DFT results

According to rVV10, Cu2Te in C2/m, #12 has an electronic DOS in a window of about ±0.4 eV centered on the Fermi energy of 0.268 states/eV per atom.

According to DFT (PBEsol), Ta6CrRu in I4/mmm, #139 has a bulk modulus K of 233 GPa.

According to r²SCAN+rVV10, Mg substituting for Al in Zr3AlC2 MAX phase in P63/mmc (1 in 6) has an electronic DOS in a window of about ±0.4 eV centered on the Fermi energy of 0.335 states/eV per atom.

According to r²SCAN+SOC, the (110) surface plane of CsRbBr2F2 in I4mm, #107 (slab thickness = 11.8 Å) has an electron affinity (EA) of 3.0 eV.